When elemental rhodium in Fm-3m, cubic (r2SCAN structure) is calculated with PBEsol + Boltzmann transport with a constant relaxation time (remark: the same calculation in r2SCAN missed its lab check on Hall coefficients for a constant mean free path), the normal Hall coefficient at 295 K (low field, negative for n-type conduction) is 0.625 ×10⁻¹⁰ m³/C. We ran r2SCAN on a Zn atom (bonded to 4 O; 3.67 Å from the defect) at an O vacancy (charge 0; the missing O was bonded to 1 In and 3 Zn; nearest metals In at 1.5 Å, Zn at 1.7 Å, Zn at 2.4 Å, Zn at 2.4 Å and In at 3.4 Å) in a-InZnO (In:Zn = 1:1) (remark: not checked against measurements; a learned potential made the glass; with the core hole its sign may differ) and found that its ΔEB(Zn 1s, initial state) with respect to the pristine-film Zn average is 0.11 eV and its initial-state Zn 1s core-level binding energy shift relative to the same atom in the defect-free structure is 0.05 eV.